First-principles data

CAM-B3LYP gives triclinic Ca3Bi3As2PSeS2 (P1, #1) (remark: doubtful: it includes the strain energy of another functional's geometry) an energy of mixing from Ca3Bi3As2PS3 and Ca3Bi3As2PSe3 in the Cm structure of 1.429 meV/atom.
CAM-B3LYP predicts that triclinic Ca3Bi3As2PSe2S (P1, #1) (remark: doubtful: it includes the strain energy of another functional's geometry) has an energy of mixing from Ca3Bi3As2PS3 and Ca3Bi3As2PSe3 in the Cm structure of 1.347 meV/atom.